Simulation summary

alpha-arsenic telluride [C2/m, No. 12], biaxial ε$_{∥}$ = -2%, (001) plane / rVV10 / energy relative to the unstrained cell: 4.602 meV/atom / mean in-plane stress, positive in tension: -1.262 GPa
Rh$_{4}$TiAl$_{3}$ [P4/mmm, No. 123] / HSE06 / calculated band gap: 0.0 eV
SnLaNaO$_{4}$ [P4/nmm, No. 129] / evGW0@r²SCAN / calculated smallest direct gap: 4.515 eV
RuW$_{2}$Ta [F$\bar{4}$3m, No. 216] / GGA-PBEsol / elastic Debye temperature: 357.6 K
Cu2Al2SeSTe2 [C2] / r²SCAN / mean distance from S to its 4 nearest neighbours: 2.313 Å / mean distance from Se to its 4 nearest neighbours: 2.471 Å
antiperovskite MgCo$_{3}$C / MACE-MPA-0 (machine-learned potential) / formation energy: -0.1 eV per atom
Ca$_{4}$AsSe$_{2}$Cl [I4/mmm, No. 139] / PBE0 / shear modulus (Hill average): 30.59 GPa / Young's modulus (Hill average): 74.62 GPa / elastic constant C11: 107.8 GPa / elastic constant C12: 19.74 GPa / elastic constant C13: 19.15 GPa / elastic constant C33: 73.65 GPa
Ba2Cu3AgO4 [C2/m], at 1.5 GPa / HSE06 / lattice constant a: 11.55 Å / lattice constant b: 5.651 Å / lattice constant c: 5.839 Å / density: 6.292 g/cm³ / mean distance to the nearest neighbour: 1.997 Å / shortest distance from Ba to its first shell of neighbours: 2.555 Å